compound & symmetry & case & method & remark & ⁶⁹Ga isotropic hyperfine coupling [MHz] & anisotropic part (A∥ − a$_{iso}$)/2 of the ⁶⁹Ga hyperfine interaction [MHz] \\
\hline
wurtzite gallium mononitride & - & defect pair of a Ca-on-Ga substitution and a Be-on-Ga substitution, charge -1, spin 1/2, about C1 symmetry, nucleus: Ga with 4 N at 1.91 to 1.98 Å, 1.98 Å from the atom with the most spin & DD-PBE0 on HSE06 geometries & the isotropic part lacks core polarization & -81.1 & -2.49 \\
zinc-blende GaAs & F-43m & O on As's site next to Sn on Ga's site, charge +1, spin 1/2, about C3v symmetry, nucleus: Ga with 1 O at 2.03 Å and 3 As at 2.44 to 2.51 Å, 3.82 Å from the atom with the most spin, mean of 3 alike & PBEsol on HSE06 geometries & this charge is never the stable one; the isotropic part lacks core polarization & 1.06 & 2.48 \\
beta-Ga2O3 & C2/m & Ge on Ga's site next to Mg on Ga's site, charge +1, spin 1/2, on the Ga site with 4 O at a mean 1.84 Å and the Ga site with 6 O at a mean 2.00 Å, about C1 symmetry, nucleus: Ga with 4 O at 1.82 to 1.90 Å, 1.9 Å from the atom with the most spin, the lower in isotropic coupling's size of 2 such & hybrid DFT (HSE06) & the isotropic part lacks core polarization & -55.7 & -0.73 \\